{"compound": "Mg3CdTe4", "space_group": "P-43m", "system": "Ir on Mg's site, an ordered alloy, with the pure elements as reservoirs", "method": "r²SCAN+rVV10 with HSE06 band edges", "remark": "not checked against measurements", "formation energy (E_F = E_g/2) [eV]": 4.36, "energetically most favorable charge state, Fermi level halfway between VBM and CBM [e]": 0.00}
{"compound": "α-cristobalite SiO2(101) with 4.9 single silanols per nm²", "system": "band of the O-H stretch of weakly hydrogen-bonded OH bonded to Si (the highest in wavenumber of 3 such; one mode per cell) at the reacting site after the step Hf-O-H* + TiCl4 → Hf-O-TiCl3* + HCl (earlier: HfCl4 binds at O-H and loses Cl as HCl, then H2O replaces the grafted group's Cl with OH, releasing HCl (three times)), 1.6 nm² cell", "method": "rev-vdW-DF2", "remark": "the product may have lower forms", "d_avg of the bonds involved in the stretching mode [Å]": 0.976}
{"compound": "pristine Co(0001)", "system": "ordered monolayer of the thiol C18H38S (R-SH → RS* + ½ H2, R = octadecyl), 5.44 molecules per nm², 2 per cell", "method": "optB88-vdW on rev-vdW-DF2 geometries", "remark": "this kind of calculation missed its lab check; such changes were mostly too negative; noisy by about 0.05 eV", "work function shift relative to the uncoated surface [eV]": -1.71}
{"compound": "HfO2(-111) (monoclinic, fluorinated, F coverage 18.3 nm⁻²)", "system": "Zr atom (bonded to 4 N, and to 2 F of the surface) of intact adsorbed Zr(NMe2)4, coverage 0.76 per nm²", "method": "HSE06 ΔSCF on r²SCAN+rVV10 geometries", "remark": "its lab check passed, but had no case like this; the surface is metastable, as it has a lower form; its calibration, in a metal, may not carry over; a bond of the surface opens; less sure for a transition metal in a compound", "Zr 3d5/2 binding energy (referenced to the vacuum level of the adsorbate-free surface, calibrated to one measured line) [eV]": 187.88}
{"compound": "H-covered diamond(110)", "system": "reaction SiH3(g) + H* → SiH4(g) (abstraction by a radical) at a surface C atom, 1.07 nm² cell", "method": "rev-vdW-DF2//r²SCAN+rVV10", "remark": "not checked against measurements", "adsorption energy before reaction (negative if bound) [eV]": -0.23, "reaction energy ΔE, separated reactants → separated products [eV]": 0.23, "energy change from separated reactants to products still adsorbed on the surface [eV]": -0.02, "energy cost of desorbing the gaseous product from the surface [eV]": 0.25}
{"compound": "amorphous oxide of Ga and Zn in the atomic ratio 5:1", "system": "O atom (bonded to 3 Ga at 1.88 to 1.95 Å), defect-free, quenched sample 4", "method": "LAK on r²SCAN geometries", "remark": "such values missed their lab check; a learned potential made the glass", "¹⁷O quadrupolar coupling constant C_Q [MHz]": 5.85}
{"compound": "P21/c-phase Hf0.5Zr0.5O2 with 12.5% of the cation sites taken by La and 6.25% of the anion sites taken by F", "system": "stress-free, one quasi-random Hf14Zr14La4O60F4 cell", "method": "r²SCAN+rVV10", "mean bond length at Zr sites [Å]": 2.145}
{"compound": "SiH2Cl2 adsorbed on silicon (100)-(2×1) terminated with one Br per dimer atom", "system": "coverage 0.85 per nm², intact", "method": "r²SCAN+rVV10", "surface deformation energy [eV]": 0.00, "deformation energy of the adsorbate [eV]": 0.00, "E_int between the deformed adsorbate and surface [eV]": -0.27, "ΔE_c,nl on adsorption (nonlocal dispersion term) [eV]": -0.18, "change in zero-point energy upon adsorption [eV]": 0.01, "highest-frequency harmonic mode of the adsorbate [cm^-1]": 2286}
{"compound": "molybdenum mononitride", "space_group": "Pnma, orthorhombic", "system": "vacancy-mediated migration of Bi, on Mo's site, paired with a vacancy of Mo, axes b < c < a", "method": "r2SCAN", "remark": "not checked against measurements; the perfect host can distort, which makes this less sure; a structure wasn't relaxed in its final electronic state; activation energies built on it missed their lab check", "migration barrier E_m (∥ [010]) [eV]": 3.09, "E_m (3D), upper bound [eV]": 3.89, "peak energy of the highest impurity–vacancy exchange step, measured from the most strongly bound impurity–vacancy pair [eV]": 0.45}
{"compound": "zircon-type hafnium(IV) silicate", "system": "La at the Hf position paired with B at the Si position (La_Hf–B_Si), charge 0, Cs symmetry, local vibrational mode: the 2nd highest of 3", "method": "RPBE at r²SCAN's lattice", "remark": "its lab check passed, but had no case like this; may lie within the host's longitudinal optical band", "harmonic wavenumber [cm^-1]": 1154}
{"compound": "an N dangling bond (backed by two Si and one Ga) near the interface of Si3N4 on the polar faces of GaN", "system": "1.3 Å into the amorphous Si3N4 from interface 1, the Ga face, (0001), of GaN against Si3N4", "method": "HISS", "remark": "one site in one model; the carrier is trapped on other atoms nearby; involves a charge at which the stack's own anions bond to each other; the same calculation in HSE06 missed its lab check", "effective correlation energy U (negative for negative-U behavior), charge state 0 [eV]": 0.30}
{"compound": "amorphous Ga2O3", "system": "O atom (neighbours Ga at 1.82 Å (which has 4 O), Ga at 1.88 Å (5 O), Ga at 1.93 Å (4 O); 2.4 Å from the defect) at an O vacancy holding one H (charge -1; as H on metal; the missing O was bonded to 3 Ga; nearest metals Ga at 1.4 Å, Ga at 1.5 Å, Ga at 2.6 Å, Ga at 2.8 Å and Ga at 3.4 Å)", "method": "HSE06 on r²SCAN geometries", "remark": "such values missed their lab check; a learned potential made the glass; the structure isn't a minimum in HSE06; metals trap two of the electrons", "¹⁷O quadrupolar coupling constant C_Q [MHz]": 6.05, "quadrupolar asymmetry parameter η_Q": 0.42}
{"compound": "amorphous In-Ga-Zn oxide (In:Ga:Zn = 1:3:2)", "system": "Ga atom (bonded to 4 O; 2.88 Å from the defect) at interstitial H (charge +1; as a hydroxyl; nearest metals Ga at 2.4 Å, Zn at 2.6 Å, Ga at 2.7 Å, Ga at 2.9 Å and Zn at 3.0 Å)", "method": "HSE06 on r²SCAN geometries", "remark": "such values missed their lab check; a learned potential made the glass", "⁷¹Ga quadrupolar coupling constant C_Q [MHz]": 16.8}
{"compound": "gallium monoarsenide", "system": "Hf at the Ga position (Hf_Ga), neutral, 1 unpaired electron", "method": "r2SCAN", "remark": "the force constants are rough; sensitive to a small gap between the defect's levels", "on-site spring constant k_min of hafnium in the most compliant direction [eV/Å²]": 13.3, "middle eigenvalue of the on-site force-constant matrix of Hf [eV/Å²]": 13.8, "on-site spring constant k_max of hafnium in the direction of greatest stiffness [eV/Å²]": 13.8}
{"compound": "capture of a free electron by vapor-phase TiCl3(NSi2H6) with dissociation to TiCl3⁻ + NSi2H6", "method": "CCSD(T)//ωB97X-D3(BJ)", "remark": "not checked against measurements; a large triples correction", "thermodynamic energy threshold E_thr at 0 K [eV]": 2.11}
{"compound": "Ta(110) + 9.8 O/nm² (adsorbed on the bare surface)", "system": "removal of one surface atom as TaO2(g), 0.92 nm² cell", "method": "r²SCAN+rVV10", "remark": "not checked against measurements; an upper bound", "E_removal (easiest site found, any ligands from the surface) [eV]": 8.70}